Computed values

transition-state structure for N diffusing into Al3Sc(111) (Al/Sc termination), 1.1 N/nm², most stable subsurface site at depth ≤ 2.15 Å ↔ most stable site at depth 2.15–4.3 Å | rev-vdW-DF2 | N z-coordinate relative to the top atoms of the clean slab (positive towards vacuum) -3.59 Å | shortest N–Al distance 1.83 Å | shortest N–Sc distance 2.09 Å | net Bader charge of N -2.17 e
activated complex for nitrogen diffusion into the silicon-terminated (10-12) face of TaSi2, 1.0 N/nm², most stable subsurface site at depth ≤ 2.15 Å ↔ most stable site at depth 2.15–4.3 Å | rev-vdW-DF2 (remark: the saddle leads to a state with a displaced host atom) | N z-coordinate relative to the top atoms of the clean slab (positive towards vacuum) -1.78 Å | shortest N–Si distance 1.81 Å | shortest N–Ta distance 2.06 Å | net Bader charge of N -1.67 e
transition state for N diffusion into Mo(111), 1.9 N atoms per nm², between the lowest-energy surface and subsurface (depth ≤ 2.15 Å) sites | rev-vdW-DF2 | N z-coordinate relative to the top atoms of the clean slab (positive towards vacuum) -1.86 Å | shortest N–Mo distance 1.94 Å | net Bader charge of N -1.31 e
N in place of one Ir atom 0.8 Å below the Si-terminated IrSi(011) surface, axes b < a < c, N relaxes off the site | rev-vdW-DF2 (remark: run without spin, though it may be magnetic) | N z-coordinate relative to the top atoms of the clean slab (positive towards vacuum) -0.28 Å | off-site relaxation distance of nitrogen 1.42 Å | shortest N–Si distance 1.74 Å | shortest N–Ir distance 2.01 Å | net Bader charge of N -1.74 e | maximum atomic displacement d_max in the host 0.32 Å
N in place of one Si atom 4.4 Å below the Si-terminated tetragonal MoSi2(112) surface, N relaxes off the site | rev-vdW-DF2 | N z-coordinate relative to the top atoms of the clean slab (positive towards vacuum) -4.88 Å | off-site relaxation distance of nitrogen 0.95 Å | shortest N–Si distance 1.82 Å | shortest N–Mo distance 2.22 Å | net Bader charge of N -1.56 e | maximum atomic displacement d_max in the host 0.19 Å
N in place of one Rh atom in the top plane of the stepped Rh(211) surface, N relaxes off the site | rev-vdW-DF2 (remark: metastable, as the impurity lies lower away from the site) | N z-coordinate relative to the top atoms of the clean slab (positive towards vacuum) -0.55 Å | off-site relaxation distance of nitrogen 1.90 Å | shortest N–Rh distance 1.93 Å | net Bader charge of N -0.73 e | maximum atomic displacement d_max in the host 0.13 Å
N in place of one Cu atom 1.2 Å below the Cu(110) surface, N relaxes off the site | rev-vdW-DF2 (remark: metastable, as a structure with a displaced host atom lies lower) | N z-coordinate relative to the top atoms of the clean slab (positive towards vacuum) 0.50 Å | off-site relaxation distance of nitrogen 1.66 Å | shortest N–Cu distance 1.92 Å | net Bader charge of N -0.99 e | maximum atomic displacement d_max in the host 0.41 Å